We ran DFT (r2SCAN) on an yttrium substitutional on hafnium (Y$_{Hf}$) (site 1 of 2) in Hf$_{3}$GeO$_{8}$ [#10] (substituted fraction x = 1/6) and found that its M$_{tot}$ per cell is 1 μB and its maximum local spin moment is 0.768 μB. We ran optB88-vdW on an iron substitutional on cobalt (Fe$_{Co}$) in filled skutterudite Co$_{4}$SnSb$_{12}$ (substituted fraction x = 1/8) and found that its D(E) averaged from about 0.4 eV below to about 0.4 eV above E$_{F}$ is 0.383 states/eV per atom. When IrRh$_{2}$Al$_{4}$ [#65] is calculated with OFR2, the calculated band gap E$_{g}$ is 0.00 eV. When a cadmium substitutional on copper (Cd$_{Cu}$) in Cu$_{2}$Al$_{3}$ [#164] (substituted fraction x = 1/12) is calculated with LAK (remark: doubtful: it includes the strain energy of another functional's geometry), the substitution energy E$_{sub}$ is 2.31 eV. We ran r2SCAN+SOC on a mercury substitutional on gold (Hg$_{Au}$) in Zr$_{2}$PdAu [#123] (substituted fraction x = 1/8) and found that its D(E) averaged from about 0.4 eV below to about 0.4 eV above E$_{F}$ is 0.959 states/eV per atom. We ran SG4 on the (10-10) surface of MgAu$_{4}$Zn$_{2}$Al [#166] (6.5 Å thick) and found that its D(E) averaged from about 0.2 eV below to about 0.2 eV above E$_{F}$ is 0.363 states/eV per atom. We ran DFT (r2SCAN) on a gold substitutional on nickel (Au$_{Ni}$) in L12 Ni$_{3}$Ge (4.17% Au substitution) and found that its lattice parameter a is 3.561 Å, its ⟨d⟩ from the doped site to its 12 NNs is 2.594 Å and its change in cell volume per atom is 2.409 %. We ran SOGGA11-X on Ba3SrS2H4 [Cm] and found that its calculated band gap E$_{g}$ is 4.60 eV. When an arsenic substitutional on tungsten (As$_{W}$) in 2H-tungsten ditelluride [#194] (substituted fraction x = 1/8) is calculated with r2SCAN+rVV10, the substitution energy E$_{sub}$ is 2.45 eV. When the (11-20) surface of BaNi$_{2}$Ge [#166] (8.2 Å thick) is calculated with DFT-LDA (remark: doubtful), the D(E) averaged from about 0.2 eV below to about 0.2 eV above E$_{F}$ is 0.826 states/eV per atom. When a silver substitutional on gold (Ag$_{Au}$) in yuanjiangite (AuSn) (4.17% Ag substitution) is calculated with DFT (PBEsol) (remark: doubtful), the D(E) averaged from about 0.4 eV below to about 0.4 eV above E$_{F}$ is 0.426 states/eV per atom. When neutral titanium on the yttrium site (Ti$_{Y}$) in YTiGe [#139] (relative to the pure elements, supercell of 30 atoms) is calculated with r2SCAN+D3(BJ)-ATM (remark: doubtful: it includes the strain energy of another functional's geometry), the ΔE$_{f}$ is 1.23 eV. When the (110) surface of Au3Cu2Ge [P4/mmm] (8.8 Å film) is calculated with hybrid DFT (HSE06) (remark: doubtful), the D(E) averaged from about 0.2 eV below to about 0.2 eV above E$_{F}$ is 0.239 states/eV per atom. When CaCu2As2 [P-3m1] is calculated with DFT (PBEsol), the E$_{form}$ is -0.42 eV/atom. When CdAlSbSe [#160] is calculated with hybrid DFT (HSE06), the calculated maximum gap around the Fermi energy is 1.251 eV and the calculated energy separation between the highest filled and lowest empty states is 1.251 eV. When FeCo2Pt [I-4m2] is calculated with DFT (r2SCAN), the D(E) averaged from about 0.2 eV below to about 0.2 eV above E$_{F}$ is 0.716 states/eV per atom, the average Fermi velocity is 3.993 10⁵ m/s, the spin polarization P close to the Fermi level is -63.27 % and the maximum local spin moment is 3.120 μB.